Calculated properties

ZrTi4Se8 [R-3m] was studied in DFT (r2SCAN), where its elastic constant (C11) equals 117 GPa, its elastic constant (C12) equals 16.2 GPa, its elastic constant (C13) equals 34.0 GPa, its elastic constant (C33) equals 98.4 GPa, its elastic constant (C44) equals 44.1 GPa and its elastic constant (C14) equals -12.9 GPa. Within DFT (r2SCAN), MnAu8 [I4/mmm] is found to have an elastic constant (C11) of 169 GPa, an elastic constant (C12) of 129 GPa, an elastic constant (C13) of 141 GPa, an elastic constant (C33) of 161 GPa, an elastic constant (C44) of 26.1 GPa and an elastic constant (C66) of 11.3 GPa. BaPd3 [R-3m] was studied in DFT (r2SCAN), where its elastic constant (C11) equals 129 GPa, its elastic constant (C12) equals 76.8 GPa, its elastic constant (C13) equals 70.5 GPa, its elastic constant (C33) equals 144 GPa, its elastic constant (C44) equals 33.3 GPa and its elastic constant (C14) equals 8.2 GPa. C18H18N2 [P-1] was studied in r²SCAN+rVV10, where its elastic constant (C24) equals 2.9 GPa, its elastic constant (C25) equals 0.7 GPa, its elastic constant (C26) equals 1.9 GPa, its elastic constant (C34) equals 1.6 GPa, its elastic constant (C35) equals -4.3 GPa and its elastic constant (C36) equals -4.6 GPa. ScPt2 [C2/m] was studied in DFT (r2SCAN), where its elastic constant (C46) equals 6.0 GPa. LaMgGe [P4/nmm] was studied in DFT (r2SCAN), where its elastic constant (C11) equals 122 GPa, its elastic constant (C12) equals 29.3 GPa, its elastic constant (C13) equals 34.4 GPa, its elastic constant (C33) equals 100 GPa, its elastic constant (C44) equals 39.2 GPa and its elastic constant (C66) equals 55.2 GPa. ScHfP2 [R-3m] was studied in DFT (r2SCAN), where its elastic constant (C11) equals 230 GPa, its elastic constant (C12) equals 61.3 GPa, its elastic constant (C13) equals 83.8 GPa, its elastic constant (C33) equals 205 GPa, its elastic constant (C44) equals 103 GPa and its elastic constant (C14) equals 30.3 GPa. Within DFT (r2SCAN), YMgRh2 [P4/mmm] is found to have an elastic constant (C11) of 179 GPa, an elastic constant (C12) of 81.1 GPa, an elastic constant (C13) of 94.8 GPa, an elastic constant (C33) of 174 GPa, an elastic constant (C44) of 55.1 GPa and an elastic constant (C66) of 63.4 GPa. Within r²SCAN+U, perovskite-type CdVO3 is found to have an elastic constant (C44) of 87.4 GPa, an elastic constant (C55) of 115 GPa and an elastic constant (C66) of 88.2 GPa. Y2CrO6 [C2/c] was studied in DFT (r2SCAN), where its elastic constant (C44) equals 74.6 GPa, its elastic constant (C55) equals 37.1 GPa, its elastic constant (C66) equals 25.5 GPa, its elastic constant (C15) equals -19.4 GPa, its elastic constant (C25) equals 16.4 GPa and its elastic constant (C35) equals 12.7 GPa. Fe3Ni3Pt2 [Pmmm] was studied in DFT (r2SCAN), where its elastic constant (C11) equals 278 GPa, its elastic constant (C12) equals 176 GPa, its elastic constant (C13) equals 161 GPa, its elastic constant (C22) equals 286 GPa, its elastic constant (C23) equals 164 GPa and its elastic constant (C33) equals 322 GPa. Fe2CrO5 [C2/c] was studied in r²SCAN+U, where its elastic constant (C46) equals 5.7 GPa. Within DFT (r2SCAN), Nb4AuIn [Cmmm] is found to have an elastic constant (C44) of 51.7 GPa, an elastic constant (C55) of 62.6 GPa and an elastic constant (C66) of 74.8 GPa. SrNiTiS3 [P21/m] was studied in DFT (r2SCAN), where its elastic constant (C44) equals 44.6 GPa, its elastic constant (C55) equals 39.9 GPa, its elastic constant (C66) equals 65.7 GPa, its elastic constant (C15) equals -11.7 GPa, its elastic constant (C25) equals 0.3 GPa and its elastic constant (C35) equals 8.3 GPa. Within DFT (r2SCAN), Y4AgSe2S [P2/m] is found to have an elastic constant (C44) of 53.2 GPa, an elastic constant (C55) of 51.1 GPa, an elastic constant (C66) of 37.3 GPa, an elastic constant (C15) of -18.7 GPa, an elastic constant (C25) of 26.1 GPa and an elastic constant (C35) of -3.6 GPa. Within DFT (r2SCAN), RhPdSb [P4/nmm] (remark: elastically unstable) is found to have an elastic constant (C11) of 198 GPa, an elastic constant (C12) of 114 GPa, an elastic constant (C13) of 116 GPa, an elastic constant (C33) of 255 GPa, an elastic constant (C44) of -21.5 GPa and an elastic constant (C66) of 65.7 GPa. Within r²SCAN+U, Magnéli phase V8O15 is found to have an elastic constant (C11) of 336 GPa, an elastic constant (C12) of 146 GPa, an elastic constant (C13) of 144 GPa, an elastic constant (C22) of 373 GPa, an elastic constant (C23) of 118 GPa and an elastic constant (C33) of 353 GPa. Ag3Sc3TiS8 [R-3m] was studied in DFT (r2SCAN), where its elastic constant (C11) equals 132 GPa, its elastic constant (C12) equals 43.7 GPa, its elastic constant (C13) equals 46.5 GPa, its elastic constant (C33) equals 87.0 GPa, its elastic constant (C44) equals 1.3 GPa and its elastic constant (C14) equals -2.5 GPa. Ni2Fe3Sb(PO4)6 [R3] was studied in r²SCAN+U, where its elastic constant (C15) equals 0.4 GPa. Within DFT (r2SCAN), ordered SrNi2Sn0.5Si0.5 [P-3m1] is found to have an elastic constant (C11) of 177 GPa, an elastic constant (C12) of 78.6 GPa, an elastic constant (C13) of 24.0 GPa, an elastic constant (C33) of 111 GPa, an elastic constant (C44) of 16.2 GPa and an elastic constant (C14) of 0.7 GPa. Mn2Al5 [C2/m] was studied in DFT (r2SCAN), where its elastic constant (C44) equals 79.4 GPa, its elastic constant (C55) equals 59.4 GPa, its elastic constant (C66) equals 80.0 GPa, its elastic constant (C15) equals -12.0 GPa, its elastic constant (C25) equals -2.6 GPa and its elastic constant (C35) equals 7.8 GPa. Within DFT (r2SCAN), BiGaCr2S6 [P21/m] is found to have an elastic constant (C11) of 84.3 GPa, an elastic constant (C12) of 24.7 GPa, an elastic constant (C13) of 20.2 GPa, an elastic constant (C22) of 139 GPa, an elastic constant (C23) of 31.4 GPa and an elastic constant (C33) of 98.8 GPa. Mg2Cu3Ga [P63/mmc] was studied in DFT (r2SCAN), where its elastic constant (C11) equals 183 GPa, its elastic constant (C12) equals 57.2 GPa, its elastic constant (C13) equals 57.4 GPa, its elastic constant (C33) equals 194 GPa and its elastic constant (C44) equals 54.4 GPa. Within DFT (r2SCAN), ordered Ga0.125Al0.875N [Cm] is found to have an elastic constant (C44) of 132 GPa, an elastic constant (C55) of 119 GPa, an elastic constant (C66) of 119 GPa, an elastic constant (C15) of -0.1 GPa, an elastic constant (C25) of -0.7 GPa and an elastic constant (C35) of 0.5 GPa.